The reaction HfCl4 → HfCl3* + Cl* at a full inhibitor layer of (dimethylamino)trimethylsilane (bound by SiMe3(NMe2) → SiC5H14N* + ½ H2; 2.0 per nm²), less one molecule per cell, on bare cobalt(0001) (surface cell area 1.47 nm²) was studied in optB88-vdW//r²SCAN+rVV10 (remark: not checked against measurements), where its adsorbed-product state energy with respect to the isolated reactants equals -2.26 eV. A Cl atom (in AlCl2; bonded to Al, and to Zn of the surface) of the adsorbed product of the step O-H* + AlCl3 → O-AlCl2* + HCl on hydroxylated wurtzite ZnO(0001) (5.6 bridging OH/nm²) (adsorbate coverage of 0.92 per nm²) was studied in r²SCAN+rVV10 (remark: the slab has an unscreened polarization field; the product may have lower forms), where its bond length d(Cl-Al) equals 2.28 Å, its distance from adsorbate Cl to the bonded surface Zn atom equals 2.47 Å and its vertical position with respect to the top non-H surface atom prior to adsorption equals 1.0 Å.